Calculated properties

Crystal; Symmetry; Method; Mean atomic volume [Å^3/atom]
Fe2NiCuN; P4/mmm; DFT (r2SCAN); 10.7
Nb3AlB4; Pmmm; DFT (r2SCAN); 11.0